DFT results

Compound	Space group	Functional	E_form [eV atom⁻¹]
BeMg3S3Se	R3m, No. 160	DFT (LDA)	-1.26
HfSnS2	R-3m, No. 166	rev-vdW-DF2	-1.30
Au3GeBi2	I4/mmm, No. 139	optB88-vdW	0.08
Au2AgIn	P4/mmm	AM05	-0.11